DFT results

formula & symmetry & theory & remark & ΔE$_f$ [eV atom⁻¹] \\
\hline
CGaTi$_3$ & Cmcm, No. 63 & r2SCAN+SOC & doubtful: it includes the strain energy of another functional's geometry & -0.8 \\
Ag$_5$MgSr & I$\bar{4}$m2, No. 119 & LDA & doubtful: it includes the strain energy of another functional's geometry & -0.2 \\
HfNTa$_2$ & P4/nmm, No. 129 & PBEsol & - & -0.9 \\
AgPdZr & P4/nmm, No. 129 & PBEsol & - & -0.4 \\
HgKPRb & P6$_3$mc, No. 186 & rVV10 & - & -0.2 \\
Bi$_2$MgRb$_2$Sr & P$\bar{4}$m2, No. 115 & PBEsol & - & -0.6 \\
Ge$_2$MoTi & Imm2, No. 44 & r2SCAN & - & -0.1 \\
Mg$_3$Pd$_2$Sr & P6/mmm, No. 191 & PET-OMat-S (machine-learned potential) & - & -0.5 \\
MgSeTeZn & Cc, No. 9 & SCAN & doubtful: it includes the strain energy of another functional's geometry & -0.9 \\
AgGaSe2O8 & C2/m & PBEsol & - & -0.8 \\
AsNaTe$_2$ & R$\bar{3}$m, No. 166 & r2SCAN & - & -0.4 \\
Ca2BiI & R-3m & HSE06 & doubtful: it includes the strain energy of another functional's geometry & -1.3 \\
tantalum diarsenide (TaAs$_2$) & P4/nmm, No. 129 & mBEEF & - & -0.2 \\
NbVN & P31m & PBEsol & - & -1.0 \\
CsRhSe$_2$ & P$\bar{3}$m1, No. 164 & LDA & doubtful: it includes the strain energy of another functional's geometry & -0.7 \\
LaYSe3 & Fdd2 & r2SCAN+D3(BJ) & - & -2.2 \\